Simulation summary

[HISS] interstitial H in amorphous In-Zn oxide (In:Zn = 2:1), 168-atom sample no. 8 (remark: a learned potential made the glass; not checked against measurements; corrected for the glass's own relaxation): transition level below conduction band (+1/-1, between each charge's most stable site, counting only the hydride at -1) = -1.05 eV, transition level below conduction band (+1/-1, between each charge's most stable site) = -0.81 eV
[r2SCAN-D4//ωB97X-D3(BJ)] gas-phase ligand-exchange reaction TiI4 + SiH(CH3)3 → TiHI3 + SiI(CH3)3 (remark: not checked against measurements): reaction enthalpy at 298 K = 81.9 kJ/mol
[r2SCAN on PBEsol geometries] Co (#194), random distribution of interstitial oxygen, 6.2 per 100 host sites, ferromagnetic initial configuration (remark: this functional tends to overestimate metals' moments): mean size of an atom's magnetic moment = 1.73 μB, largest size of an atom's magnetic moment = 1.98 μB
[a collision-limit estimate on CCSD(T)//PBE0-D3(BJ)] gas-phase reaction [In(SiH3)3]2 → 2 In(SiH3)3 (remark: not checked against measurements; at the collision or kT/h limit): log10 of an upper bound on the high-pressure rate constant in s⁻¹ (400 °C) = 13.1
[rev-vdW-DF2//r2SCAN+rVV10] (2×2) oxygen-covered Ru(0001) surface (¼ ML in threefold hcp sites), reaction aniline → NHPh* + H* (by N-H scission, on the surface's metal atoms), lateral cell area: 1.01 nm² (remark: not checked against measurements): reaction energy (from the separated reactants to the adsorbed products) = -0.86 eV
[r²SCAN] Σ31 (7-32)[11-2] symmetric tilt grain boundary in fcc Cu (remark: this method missed its lab check; a lower structure may exist): grain boundary energy = 0.792 J/m², excess volume per area = 0.14 Å
[rev-vdW-DF2] parallel bilayer of HfS2 midway between AbC AbC and AbC BcA stacking, stacking sequence read from the bottom up, capital letters denote anions (remark: not checked against measurements; sensitive to the choice of valence shells): energy relative to AbC AbC stacking = 26.00 meV per unit cell, interlayer spacing between the facing atomic planes = 3.103 Å
[DD-PBE0] H interstitial defect in amorphous In2O3, averaged over sites, EF = CBM, ½H2 reference (remark: a learned potential made the glass; not checked against measurements; some of its traps are shallow in r2SCAN, and may ionise in a larger cell): formation energy (charge -1) = 0.56 eV
[r2SCAN+rVV10] amorphous Al2O3 network, reaction Al-O + H2 → Al-H + H-O of one molecule with one Al-O bond, transition state at one 1.72 Å bond chosen for its low TS energy, attacked Al coordinated by 4 O, leaving O by 3 Al at 127° and 148° to that bond (remark: a learned potential made the glass; other bonds change too; the attacked bond doesn't fully break; a higher saddle may lie on the way): Bader charge of the attacked Al = 2.48 e, Bader charge of the leaving O = -1.51 e, Bader charge of the molecule's attacking H = -0.60 e, Bader charge of the transferred H = 0.48 e
[harmonic transition-state theory on optB88-vdW//rev-vdW-DF2] the reaction CH3O* + NH3* → CH3OH* + NH2* on N-terminated ε-TaN(10-11) (remark: the same calculation in rev-vdW-DF2 missed its lab check on barriers): log10 of the forward rate constant in s⁻¹ (200 °C, per site at unit coverages) = -1.0, log10 of the forward rate constant in s⁻¹ (300 °C, per site at unit coverages) = 1.3, log10 of the forward rate constant in s⁻¹ (400 °C, per site at unit coverages) = 2.9, log10 of the backward rate constant in s⁻¹ (300 °C, per site at unit coverages) = 6.4
[HSE06 (partly with r2SCAN force constants) + T-matrix and Boltzmann transport] B1 MgO, Au substituting for Mg, charge state -1, free-carrier scattering neglected (remark: the same calculation in r2SCAN missed its lab check on dopants that give free carriers; the defect's scattering is probably a little low; may not be converged in the phonon mesh): lattice thermal conductivity at 300 K (1e17 defects/cm³) = 54.8 W/(m K), lattice thermal conductivity at 300 K (1e18 defects/cm³) = 54.4 W/(m K), lattice thermal conductivity at 300 K (1e19 defects/cm³) = 51.6 W/(m K), lattice thermal conductivity at 300 K (1e20 defects/cm³) = 37.5 W/(m K), lattice thermal conductivity at 300 K (1e21 defects/cm³) = 13.6 W/(m K)
[r2SCAN+rVV10] AlMeCl2 adsorbed on bare C54-TiSi2(001), non-dissociative adsorption, θ = 0.64 nm⁻² (remark: not checked against measurements; the thin slab distorts; counts from the monomer, though the vapour can be largely dimers; the surface is metastable, as it has a lower form; at best metastable, as a reacted form is lower in r2SCAN+rVV10): adsorption energy (negative if bound) = -2.61 eV
[r²SCAN] LaZn2Al2 (I4/mmm), r2SCAN structure: ballistic conductance per area (across the (001) plane) = 0.357 ×10¹⁵ S/m², ballistic conductance per area (across the (100) plane) = 0.477 ×10¹⁵ S/m², ballistic conductance per area (across the (110) plane) = 0.445 ×10¹⁵ S/m², ballistic conductance per area (across the (101) plane) = 0.470 ×10¹⁵ S/m², ballistic conductance per area (across the (111) plane) = 0.442 ×10¹⁵ S/m²
[LAK on r2SCAN geometries] amorphous InGaZnO4 (cooled at 3 K/ps), In atom (bonded to 6 O; to 5 O without the defect; 3.51 Å from the defect) at an O vacancy (charge +2; the missing O was bonded to 2 In, 1 Ga and 1 Zn; nearest metals In at 2.0 Å, Zn at 2.1 Å, Ga at 2.3 Å, In at 2.8 Å and In at 2.8 Å) (remark: such values missed their lab check, which had only other elements; a learned potential made the glass; includes a lasting rearrangement of the glass): quadrupole coupling C_Q of ¹¹⁵In = 227 MHz
[transition-state theory on RPBE//r2SCAN+rVV10] otherwise clean Ge(001)-2×1, with one B atom as the first atom's partner in its dimer, reaction H* + H* → H2(g) (recombinative desorption) at neighbouring atoms of two dimers in one row (Ge-H and Ge-H), 2.56 nm² cell (remark: r2SCAN+rVV10 missed its lab check on barriers): log10 of the rate constant of crossing the barrier in s⁻¹ (300 °C) = 2.2, log10 of the rate constant of crossing the barrier in s⁻¹ (400 °C) = 3.8, log10 of the rate constant of crossing the barrier in s⁻¹ (500 °C) = 5.1
[HSE06 on r2SCAN geometries] amorphous indium gallium zinc oxide with an atomic ratio of In:Ga:Zn = 4:2:3, Ga atom (bonded to 5 O at 1.83 to 2.08 Å), no defects, quench #6 (remark: such values missed their lab check; a learned potential made the glass): quadrupole coupling C_Q of ⁷¹Ga = -14.0 MHz
[HSE] cubic AlAs, Ru substituting for Al: distance from the Ru atom to its nearest neighbour, As (charge -2) = 2.44 Å, displacement of the Ru atom from the lattice site (charge -2) = 0.01 Å
[ωB97M-V//ωB97X-D3(BJ)] the gas-phase dissociative electron attachment e⁻ + Ti(OMe)3(SMe) → Ti(OMe)2(SMe) + OCH3⁻ (remark: not checked against measurements): thermochemical threshold energy at 0 K = 2.43 eV
[ωB97X-D3(BJ)] gaseous SiH(OH), name: hydrido(hydroxo)silicon: Hirshfeld charge on the Si atom = 0.24 e, Hirshfeld charge on the lone H on the central Si = -0.11 e, Hirshfeld charge on the hydroxo ligand = -0.13 e
[r²SCAN] 4H-SiC (P63mc), interstitial H next to interstitial N, 4H polytype, charge +1, Cs symmetry, local vibrational mode: the 5th highest of 5, in a phonon gap: share of the mode's kinetic energy (on a C 1.09 Å from the defect's H) = 0.34, share of the mode's kinetic energy (on a nearby Si, the higher in share of 2 such) = 0.12, share of the mode's kinetic energy (on a nearby Si, the lower in share of 2 such) = 0.11, share of the mode's kinetic energy (on the defect's N) = 0.09, share of the mode's kinetic energy (on a Si 1.76 Å from the defect's N) = 0.06, share of the mode's kinetic energy (on the defect's H) = 0.03
[B3LYP-D4/C-PCM] intermediate in the aqueous cleavage of the Si-O bond of Si(OCH3)2(CH=CH2)-OCH3 by OH⁻, 3 further explicit waters, etchant at 1 mol/L, associative path; at this point: adduct: Si-O distance (bond to the leaving group) = 1.799 Å
[r2SCAN+rVV10] Cl-substituted rutile TiO2(110) (initially bare, 3.5 O/nm² replaced, 2 Cl per O), lateral cell area of 1.15 nm² (remark: from a provisional projection; sensitive to the slab's thickness): mean Cl-Ti ICOHP (added Cl bonded to 1 Ti) = -4.91 eV, mean Cl-Ti bond order ICOBI (added Cl bonded to 1 Ti) = 1.06
[r2SCAN+rVV10] perovskite BaTiO3, (111) film at +2% biaxial strain, space group Cm (remark: not checked against measurements): strain energy relative to the stress-free cell = 45.0 meV per formula unit, mean in-plane stress (positive if tensile) = 5.3 GPa
[r2SCAN+rVV10] one Au atom on free-standing monolayer 1T-PtSe2 with one Pt vacancy, where it lands from below: Bader charge of Au = -0.01 e, Hirshfeld moment of Au = 0.08 μB, net spin moment = 1 μB, shortest Au-Pt distance = 2.62 Å, shortest Au-Se distance = 2.62 Å